compound & symmetry & functional & result \\
\hline
Hf-Co-Ni compound Hf$_3$Co$_7$Ni$_2$ & R$\bar{3}$m & r2SCAN meta-GGA & μ_Ni 0.19 μB \\
cobalt manganese titanium oxide (CoMn$_2$TiO$_6$) & R3 & r²SCAN+U & shear modulus 74.1 GPa; E 196 GPa; Poisson coefficient 0.32; D$_{calc}$ 5.03 g/cc; B 185 GPa; A^U 0.30 \\
Rh-Ir-Al compound RhIr$_2$Al$_8$ & Immm & r2SCAN meta-GGA & avg. Im ε$_{inter}$ for λ from 800 to 2500 nm 29 \\
Fe-Co-Al compound FeCoAl$_2$ & I4/mmm & r2SCAN meta-GGA & average spin moment per Fe atom including induced moments 1.82 μB; average spin moment per Co atom including induced moments 0.50 μB \\
cesium yttrium zirconium selenide (Cs$_3$Y$_3$ZrSe$_8$) & R$\bar{3}$m & r²SCAN+rVV10 & effective mass of conduction electrons within the a–b plane 0.58 mₑ; c-axis electron effective mass 1.1 mₑ \\
sodium lithium osmium oxide (Na$_2$Li$_2$OsO$_6$) & P$\bar{3}$1m & r²SCAN shifted to the HSE06 gap & ordinary index n$_o$ at 589 nm (E ⊥ c) 2.87; n (E ∥ c, λ = 589 nm) 2.61 \\
Cr-Co-Al compound CrCo$_6$Al$_5$ & Cmmm & r2SCAN meta-GGA & elastic stiffness constant C$_{11}$ 368 GPa; elastic stiffness constant C$_{12}$ 51.0 GPa; elastic stiffness constant C$_{13}$ 128 GPa; elastic stiffness constant C$_{22}$ 373 GPa; elastic stiffness constant C$_{23}$ 123 GPa; elastic stiffness constant C$_{33}$ 335 GPa \\
Sc-Ru-Al compound ScRu$_2$Al$_2$ & P4/mbm & r2SCAN meta-GGA & n(Sc 3d) per atom summed over filled states 1.7; E$_F$-referenced center of mass of the occupied Sc 3d partial DOS -2.32 eV; n(Ru 4d) per atom summed over filled states 7.6; E$_F$-referenced center of mass of the occupied Ru 4d partial DOS -2.38 eV; n(Al 3p) per atom summed over filled states 2.1; E$_F$-referenced center of mass of the occupied Al 3p partial DOS -3.64 eV \\
Li$_2$Sr$_8$B$_{20}$O$_{36}$(B$_2$O$_5$)(OH)$_2$ & P$\bar{1}$ & r2SCAN meta-GGA & n(H 1s) per atom summed over filled states 0.3; normalized first moment of the occupied H 1s projected density of states about the VBM -6.98 eV; n(B 2p) per atom summed over filled states 1.1; normalized first moment of the occupied B 2p projected density of states about the VBM -5.89 eV; n(O 2p) per atom summed over filled states 5.0; normalized first moment of the occupied O 2p projected density of states about the VBM -3.62 eV \\
BaNi2Ge2 & Cmcm & r2SCAN meta-GGA & orbital-resolved DOS at E$_F$ for Ba 5d (eV⁻¹ per Ba atom) 0.19; orbital-resolved DOS at E$_F$ for Ni 3d (eV⁻¹ per Ni atom) 0.39; orbital-resolved DOS at E$_F$ for Ge 4s (eV⁻¹ per Ge atom) 0.033; orbital-resolved DOS at E$_F$ for Ge 4p (eV⁻¹ per Ge atom) 0.23 \\
SrGa3Al9O19 & P63/mmc & r²SCAN shifted to the HSE06 gap & static refractive index n(0) 1.75; ion-clamped dielectric constant 3.08; index of refraction n for 589 nm light 1.77; birefringence Δn at long wavelengths 0.012; Δn(589 nm) 0.012; ν$_d$ 68 \\
niobium molybdenum sulfide (Nb$_2$MoS$_6$) & C2/m & r²SCAN+rVV10 & average Bader charge of Nb 1.88 e; average Bader charge of Mo 1.20 e; average Bader charge of S -0.83 e \\
potassium tetraselenotungstate & Pnma & r²SCAN+rVV10 & closest W–Se contact distance 2.30 Å; closest K–Se contact distance 3.23 Å \\
Nb-Rh-Pt compound NbRhPt$_4$ & Cmmm & r2SCAN meta-GGA & interband contribution to ε$_2$ at 3 eV 24; interband contribution to ε$_2$ at 5 eV 7.6 \\
Ba$_3$Al$_2$(HPO$_3$)$_6$ & R$\bar{3}$ & r²SCAN shifted to the HSE06 gap & ordinary index n$_o$ at 589 nm (E ⊥ c) 1.66; n (E ∥ c, λ = 589 nm) 1.65 \\
sodium thallium calcium bromide (Na$_3$Tl$_3$CaBr$_8$) & R$\bar{3}$m & r²SCAN+rVV10 & volume 32.1 Å³ per atom \\
calcium manganese tantalum oxide (Ca$_2$MnTaO$_6$) & P2$_1$/m & r²SCAN+U & hole band mass in a direction inclined at 9° to [100] 4.0 mₑ; hole effective mass along [010] 8.2 mₑ; m$_h$ at 9° to the (001) plane normal 22 mₑ \\
Fe-Ni-Cu compound Fe$_2$NiCu & P4mm & r2SCAN meta-GGA & ω$_p$ 6.26 eV; rms electron group velocity at E$_F$ 5.06 ×10⁵ m/s; ρλ 8.30 ×10⁻¹⁶ Ω m²; minimum plasma frequency 5.99 eV; largest intraband plasma frequency 6.39 eV; ρ$_{0λ}$ along the best axis 7.37 ×10⁻¹⁶ Ω m² \\
potassium lanthanum neptunium sulfide (K$_3$La$_2$NpS$_6$) & C2/m & r²SCAN+rVV10 & closest Np–S contact distance 2.85 Å; closest La–S contact distance 2.90 Å; closest K–S contact distance 3.20 Å \\
Mg-Sn compound Mg$_5$Sn$_3$ & Cmmm & r2SCAN meta-GGA & closest Mg–Sn contact distance 2.84 Å \\
CH$_6$CaN$_2$O$_{10}$Re$_2$ & P$\bar{1}$ & r²SCAN+rVV10 & shear modulus 9.6 GPa; E 25.2 GPa; Poisson coefficient 0.31; D$_{calc}$ 3.98 g/cc; B 13.8 GPa; A^U 8.2 \\
ordered BaSe$_{0.75}$S$_{0.25}$ & Pmmm & r²SCAN+rVV10 & S-site V$_{zz}$ 0.42 ×10²¹ V/m²; EFG asymmetry parameter η at the S site 0.62; S quadrupolar coupling constant C$_Q$ (absolute value) 0.711 MHz; S NQR frequency ν$_{NQR}$ (highest line) 0.377 MHz \\
Ti-Nb-Ga compound TiNb$_2$Ga & P4/mmm & r2SCAN meta-GGA & orbital-resolved DOS at E$_F$ for Ti 3d (eV⁻¹ per Ti atom) 1.36; orbital-resolved DOS at E$_F$ for Nb 4d (eV⁻¹ per Nb atom) 1.02; orbital-resolved DOS at E$_F$ for Ga 4s (eV⁻¹ per Ga atom) 0.028; orbital-resolved DOS at E$_F$ for Ga 4p (eV⁻¹ per Ga atom) 0.29 \\
Sc-Zr-Zn compound Sc$_2$ZrZn & P4/mmm & r2SCAN meta-GGA & absorption cross section per unit volume of a small sphere in water from 400 to 700 nm 18 μm²/μm³; absorption cross section per unit volume of a small sphere in water from 700 to 1350 nm 6.6 μm²/μm³ \\